First-principles data

| compound | space group | theory | remark | result |
|---|---|---|---|---|
| orthorhombic BaNiCuAl₅ | Imm2 | DFT-r2SCAN | - | stiffness coefficient c11 159 GPa; stiffness coefficient c12 52.0 GPa; stiffness coefficient c13 28.9 GPa; stiffness coefficient c22 162 GPa; stiffness coefficient c23 40.8 GPa; stiffness coefficient c33 124 GPa |
| Sr2MnWO6 | C2/m | r2SCAN+U | - | stiffness coefficient c11 238 GPa; stiffness coefficient c12 84.0 GPa; stiffness coefficient c13 100 GPa; stiffness coefficient c22 230 GPa; stiffness coefficient c23 93.1 GPa; stiffness coefficient c33 240 GPa |
| monoclinic La₃Ag₄Si₂ | C2/m | DFT-r2SCAN | - | stiffness coefficient c46 -5.2 GPa |
| orthorhombic SrGeOS | Pbcm | DFT-r2SCAN | - | stiffness coefficient c44 39.2 GPa; stiffness coefficient c55 14.3 GPa; stiffness coefficient c66 13.9 GPa |
| trigonal FeGeIrO₆ | P3̄1c | r2SCAN+U | - | stiffness coefficient c11 372 GPa; stiffness coefficient c12 184 GPa; stiffness coefficient c13 131 GPa; stiffness coefficient c33 240 GPa; stiffness coefficient c44 98.1 GPa; stiffness coefficient c15 -2.1 GPa |
| monoclinic In₄Sn₅ | C2/m | DFT-r2SCAN | - | stiffness coefficient c11 77.1 GPa; stiffness coefficient c12 63.3 GPa; stiffness coefficient c13 -0.6 GPa; stiffness coefficient c22 78.6 GPa; stiffness coefficient c23 12.0 GPa; stiffness coefficient c33 120 GPa |
| orthorhombic Sr₂MgCrN₄ | Pmmn | DFT-r2SCAN | elastically unstable | stiffness coefficient c44 -47.6 GPa; stiffness coefficient c55 41.7 GPa; stiffness coefficient c66 66.8 GPa |
| monoclinic V₂Te₃ | P2₁/m | DFT-r2SCAN | - | stiffness coefficient c44 36.3 GPa; stiffness coefficient c55 36.0 GPa; stiffness coefficient c66 32.2 GPa; stiffness coefficient c15 1.1 GPa; stiffness coefficient c25 4.3 GPa; stiffness coefficient c35 2.9 GPa |
| Ba2Fe7O18 | P-1 | r2SCAN+U | - | stiffness coefficient c24 3.9 GPa; stiffness coefficient c25 0.0 GPa; stiffness coefficient c26 -0.6 GPa; stiffness coefficient c34 -20.7 GPa; stiffness coefficient c35 -19.1 GPa; stiffness coefficient c36 1.8 GPa |
| monoclinic Sr₈GaAl₂ | C2/m | DFT-r2SCAN | - | stiffness coefficient c46 0.8 GPa |
| monoclinic Sn₂O₃ | C2/m | r2SCAN+rVV10 | - | stiffness coefficient c44 46.7 GPa; stiffness coefficient c55 31.8 GPa; stiffness coefficient c66 32.6 GPa; stiffness coefficient c15 15.7 GPa; stiffness coefficient c25 27.3 GPa; stiffness coefficient c35 17.1 GPa |
| β-CdIn₂Se₄ | I4̄ | r2SCAN+rVV10 | - | stiffness coefficient c11 44.5 GPa; stiffness coefficient c12 26.0 GPa; stiffness coefficient c13 28.4 GPa; stiffness coefficient c33 47.2 GPa; stiffness coefficient c44 24.6 GPa; stiffness coefficient c66 23.6 GPa |
| Ni4IrCu | C2/m | DFT-r2SCAN | - | stiffness coefficient c44 76.7 GPa; stiffness coefficient c55 92.2 GPa; stiffness coefficient c66 110 GPa; stiffness coefficient c15 35.4 GPa; stiffness coefficient c25 -38.4 GPa; stiffness coefficient c35 5.3 GPa |
| NbPd6Pt2 | C2/m | DFT-r2SCAN | - | stiffness coefficient c46 -1.0 GPa |
| rhombohedral LuBi₃O₆ | R3̄ | DFT-r2SCAN | - | stiffness coefficient c11 104 GPa; stiffness coefficient c12 26.6 GPa; stiffness coefficient c13 44.2 GPa; stiffness coefficient c33 107 GPa; stiffness coefficient c44 35.0 GPa; stiffness coefficient c14 -0.4 GPa |
| monoclinic Y₄IrTe₂Se | P2/m | r2SCAN+rVV10 | - | stiffness coefficient c11 115 GPa; stiffness coefficient c12 40.1 GPa; stiffness coefficient c13 45.0 GPa; stiffness coefficient c22 119 GPa; stiffness coefficient c23 51.3 GPa; stiffness coefficient c33 105 GPa |
| tetragonal HfMn₂Pd₉ | P4/mmm | DFT-r2SCAN | - | stiffness coefficient c11 225 GPa; stiffness coefficient c12 138 GPa; stiffness coefficient c13 144 GPa; stiffness coefficient c33 218 GPa; stiffness coefficient c44 95.5 GPa; stiffness coefficient c66 92.0 GPa |
| CrCl3·6H2O | C2/c | r2SCAN+U+rVV10 | - | stiffness coefficient c44 7.0 GPa; stiffness coefficient c55 11.1 GPa; stiffness coefficient c66 9.0 GPa; stiffness coefficient c15 0.0 GPa; stiffness coefficient c25 -3.1 GPa; stiffness coefficient c35 1.0 GPa |
| Gd2W2O7 | I41/a | r2SCAN+U | - | stiffness coefficient c16 -1.9 GPa |
| rhombohedral TiV₂C₂ | R3̄m | DFT-r2SCAN | - | stiffness coefficient c11 466 GPa; stiffness coefficient c12 122 GPa; stiffness coefficient c13 121 GPa; stiffness coefficient c33 476 GPa; stiffness coefficient c44 104 GPa; stiffness coefficient c14 -24.1 GPa |
| hexagonal Ca₂Au₆Si₃ | P6̄2m | DFT-r2SCAN | - | stiffness coefficient c11 146 GPa; stiffness coefficient c12 87.3 GPa; stiffness coefficient c13 58.2 GPa; stiffness coefficient c33 142 GPa; stiffness coefficient c44 20.8 GPa |
| monoclinic Y₂(SO₄)₃ | C2/c | DFT-r2SCAN | - | stiffness coefficient c11 157 GPa; stiffness coefficient c12 45.5 GPa; stiffness coefficient c13 30.0 GPa; stiffness coefficient c22 153 GPa; stiffness coefficient c23 48.1 GPa; stiffness coefficient c33 102 GPa |
| monoclinic C₄H₈Cl₂NpO₃ | C2/c | r2SCAN+rVV10 | - | stiffness coefficient c46 -1.2 GPa |
| tetragonal U₂Ir₂In | P4/mbm | DFT-r2SCAN | - | stiffness coefficient c11 180 GPa; stiffness coefficient c12 121 GPa; stiffness coefficient c13 109 GPa; stiffness coefficient c33 185 GPa; stiffness coefficient c44 47.8 GPa; stiffness coefficient c66 51.7 GPa |
| HfIr6Al5 | Immm | DFT-r2SCAN | - | stiffness coefficient c44 124 GPa; stiffness coefficient c55 166 GPa; stiffness coefficient c66 128 GPa |
| orthorhombic Pt₅Zn₆ | Immm | DFT-r2SCAN | - | stiffness coefficient c11 268 GPa; stiffness coefficient c12 143 GPa; stiffness coefficient c13 81.1 GPa; stiffness coefficient c22 265 GPa; stiffness coefficient c23 128 GPa; stiffness coefficient c33 243 GPa |
| Ca3Au8Bi | P3m1 | DFT-r2SCAN | - | stiffness coefficient c11 138 GPa; stiffness coefficient c12 77.4 GPa; stiffness coefficient c13 67.6 GPa; stiffness coefficient c33 127 GPa; stiffness coefficient c44 11.1 GPa; stiffness coefficient c14 -1.8 GPa |
| orthorhombic Mn₃As₂ | Cmc2₁ | DFT-r2SCAN | - | stiffness coefficient c11 110 GPa; stiffness coefficient c12 28.1 GPa; stiffness coefficient c13 40.2 GPa; stiffness coefficient c22 98.2 GPa; stiffness coefficient c23 38.4 GPa; stiffness coefficient c33 125 GPa |
| tetragonal Sr₂Au₄ZnGa₃ | P4̄m2 | DFT-r2SCAN | - | stiffness coefficient c11 117 GPa; stiffness coefficient c12 39.7 GPa; stiffness coefficient c13 73.0 GPa; stiffness coefficient c33 98.0 GPa; stiffness coefficient c44 25.4 GPa; stiffness coefficient c66 11.8 GPa |
| hexagonal Zr₇Rh₃ | P6₃mc | DFT-r2SCAN | - | stiffness coefficient c11 165 GPa; stiffness coefficient c12 90.1 GPa; stiffness coefficient c13 91.9 GPa; stiffness coefficient c33 143 GPa; stiffness coefficient c44 30.3 GPa |
| triclinic C₂₂H₂₄O₄S₂ | P1̄ | r2SCAN+rVV10 | - | stiffness coefficient c11 20.2 GPa; stiffness coefficient c12 5.7 GPa; stiffness coefficient c13 14.6 GPa; stiffness coefficient c22 19.6 GPa; stiffness coefficient c23 8.5 GPa; stiffness coefficient c33 24.0 GPa |
| Nb2BAs | P63/mmc | DFT-r2SCAN | - | stiffness coefficient c11 316 GPa; stiffness coefficient c12 118 GPa; stiffness coefficient c13 140 GPa; stiffness coefficient c33 369 GPa; stiffness coefficient c44 190 GPa |